DFT results

| compound | space group | method | remark | result | experiment |
|---|---|---|---|---|---|
| RbSmS2(0001) [R-3m] on a GaAs(111)B [F-43m] substrate | - | r2SCAN+rVV10 with HSE06 band edges | 4f levels left out | valence offset (film less substrate) -2.20 eV; conduction offset (film less substrate) -0.419 eV | - |
| In2AlP3 | I-4m2 | HSE06 with spin-orbit coupling where it matters, at 300 K | - | density-of-states mass of the electrons in HSE06 0.18 mₑ | - |
| Cr2O3(10-11) [R-3c] on an YN(100) [Fm-3m] substrate | - | r2SCAN+rVV10 with HSE06 band edges | - | valence offset (film less substrate) -1.13 eV; conduction offset (film less substrate) 2.35 eV | - |
| Ba2ZnN2(101) [I4/mmm] deposited on InSe(0001) [P-6m2] | - | r2SCAN+rVV10 | - | work of separation 0.464 J/m²; shortest distance across 3.42 Å; interface dipole -2.87 eV | - |
| CdZnTe2(112) [P-4m2] [zincblende (110)] on a MgF2(100) [P42/mnm] substrate, fit 3 | - | r2SCAN+rVV10 with HSE06 band edges | - | valence offset (film less substrate) 5.89 eV; conduction offset (film less substrate) -2.22 eV | - |
| ZnGeAs2(100) [I-42d] deposited on SrTiO3(100) [Pm-3m], fit 2 | - | r2SCAN+rVV10 | - | work of separation 1.12 J/m²; shortest distance across 1.80 Å; interface dipole 0.0703 eV | - |
| As2Se3(010) [P21/c] on a Sr2NBr(10-14) [R-3m] substrate | - | r2SCAN+rVV10 with HSE06 band edges | - | valence offset (film less substrate) -0.753 eV; conduction offset (film less substrate) -1.67 eV | - |
| Mg0.125Zn0.875O/Mg0.25Cd0.25Zn0.5O on Mg0.125Zn0.875O(0001) | - | HSE06 + SOC | - | electron barrier from the first layer into the second -0.418 eV; theoretical first layer's gap 2.74 eV; theoretical second layer's gap 2.38 eV | - |
| NiB(010) [Cmcm] contact to CdS(10-10) [P63mc] | - | r2SCAN+rVV10 with HSE06 band edges | this method failed a lab check: a barrier's change between two metals on one substrate | electron barrier 0.618 eV; hole barrier 1.57 eV | - |
| Fm-3m BaO(100) on F-43m AlSb(100) | - | r2SCAN+rVV10 | - | work of separation 1.20 J/m²; shortest distance across 1.76 Å; interface dipole -3.51 eV | - |
| NdN(100) [Fm-3m] on an Ar(100) [Fm-3m] substrate | - | r2SCAN+rVV10 with HSE06 band edges | 4f levels left out | valence offset (film less substrate) 7.85 eV; conduction offset (film less substrate) -2.06 eV | - |
| Hf3AlN(010) [Cmcm] contact to BaAgSb(10-10) [P63/mmc] | - | r2SCAN+rVV10 with HSE06 band edges | this method failed a lab check: a barrier's change between two metals on one substrate | electron barrier 0.102 eV; hole barrier 0.253 eV | - |
| Cu3Au(110) [Pm-3m] contact to B6P(10-11) [R-3m] | - | r2SCAN+rVV10 with HSE06 band edges | this method failed a lab check: a barrier's change between two metals on one substrate | electron barrier 1.68 eV; hole barrier 1.52 eV | - |
| AgIn5Se8(001) [P-42m] on a GeTe(100) [Fm-3m] substrate | - | r2SCAN+rVV10 with HSE06 band edges | - | valence offset (film less substrate) -1.46 eV; conduction offset (film less substrate) -0.562 eV | - |
| Lu(0001) [P63/mmc] contact to Sc2Si2O7(110) [C2/m] | - | r2SCAN+rVV10 with HSE06 band edges | this method failed a lab check: a barrier's change between two metals on one substrate | electron barrier 0.959 eV; hole barrier 5.43 eV | - |
| BaI2(101) [Pnma] on an Ag2ZnSiO4(010) [Pc] substrate | - | r2SCAN+rVV10 with HSE06 band edges | - | valence offset (film less substrate) 0.151 eV; conduction offset (film less substrate) 1.87 eV | - |
| Al0.625Ga0.375As0.125Sb0.875/In0.875Ga0.125As on In0.875Ga0.125As(001) | - | HSE06 + SOC | - | electron barrier from the first layer into the second -1.31 eV; hole barrier from the first layer into the second 0.335 eV; theoretical first layer's gap 1.32 eV; theoretical second layer's gap 0.341 eV | - |
| Pd2Si(10-10) [P-62m] contact to BaB2Se6(001) [Cmce] | - | r2SCAN+rVV10 with HSE06 band edges | this method failed a lab check: a barrier's change between two metals on one substrate | electron barrier 1.33 eV; hole barrier 1.26 eV | - |
| Gd2Mo3O12 | P-421m | r²SCAN | - | density 4.47 g/cm³; energy above competing phases 10 meV/atom; cohesive energy 6.16 eV/atom | Gd2Mo3O12 (phase not stated): density 4.6 g/cm³ |
| HfN(100) [Fm-3m] deposited on BaNiO3(10-10) [P63/mmc] | - | r2SCAN+rVV10 | - | shortest distance across 1.87 Å; interface dipole -0.428 eV | - |
| Pmc21 AlGaN2(010) [wurtzite (10-10)] on P63mc ZnO(10-10) | - | r2SCAN+rVV10 | - | work of separation 3.26 J/m²; shortest distance across 1.92 Å; interface dipole 0.0838 eV | - |
| Ta2N(10-10) [P-31m] deposited on TaB(010) [Cmcm] | - | r2SCAN+rVV10 | - | work of separation 4.91 J/m²; shortest distance across 2.19 Å; contact potential -0.170 eV | - |
| ZrB2(11-20) [P6/mmm] deposited on ZrO2(100) [Pca21] | - | r2SCAN+rVV10 | - | shortest distance across 1.48 Å; interface dipole -0.483 eV | - |
| Fm-3m LiI(100) on P42/mnm GeO2(100) | - | r2SCAN+rVV10 | - | work of separation 0.500 J/m²; shortest distance across 2.01 Å; interface dipole -0.704 eV | - |
| BaTe2(100) [I4/mcm] on a Cu2ZnSiS4(010) [Pmn21] substrate | - | r2SCAN+rVV10 with HSE06 band edges | - | valence offset (film less substrate) 1.38 eV; conduction offset (film less substrate) -0.236 eV | - |
| SnS on MoSSe | - | HSE06 with r2SCAN's spin-orbit shift | - | theoretical lower sheet's gap 1.94 eV; theoretical upper sheet's gap 2.13 eV | - |
| BaMoO3(110) [Pm-3m] contact to CdS(110) [F-43m] | - | r2SCAN+rVV10 with HSE06 band edges | this method failed a lab check: a barrier's change between two metals on one substrate | electron barrier -0.348 eV; hole barrier 2.46 eV | - |
| Pd(001) bonded to CaMoO4(001) (scheelite type) | - | r2SCAN+rVV10 | - | spacing 1.88 Å | - |
| ScTaO4(110) [P2/c] on a CdS(110) [F-43m] substrate | - | r2SCAN+rVV10 with HSE06 band edges | - | valence offset (film less substrate) -1.80 eV; conduction offset (film less substrate) 1.88 eV | - |
| FeF2(110) [P42/mnm] deposited on C(111) [Fd-3m] | - | r2SCAN+rVV10 | - | shortest distance across 1.43 Å | - |
| PtSe2(0001) [P-3m1] deposited on NaTlO2(10-14) [R-3m] | - | r2SCAN+rVV10 | this method failed a lab check: work of separation | work of separation 0.418 J/m² | - |
| TaN(10-10) [P-6m2] deposited on CaMg2Bi2(0001) [P-3m1], fit 2 | - | r2SCAN+rVV10 | - | shortest distance across 2.15 Å; interface dipole 1.48 eV | - |